Simulation summary

[r2SCAN] a-InGaZnO4 (cooling rate 270 K/ps), Zn atom (neighbours O at 1.98, 2.01, 2.07, 2.23 and 2.28 Å; nearest metal Zn at 2.82 Å; 2.43 Å from the defect) at interstitial H (charge 0; as H on metal; nearest metals Zn at 1.8 Å, Ga at 2.3 Å, Zn at 2.4 Å, Ga at 2.5 Å and Ga at 3.3 Å) (remark: a learned potential made the glass; the structure isn't a minimum in HSE06; this form is never the stable one in HSE06): local s spin magnetization inside the PAW sphere = -0.002 electrons, np↑ − np↓ within the atomic PAW sphere = -0.002 electrons, d-projected spin population within the atomic PAW sphere = 0.001 electrons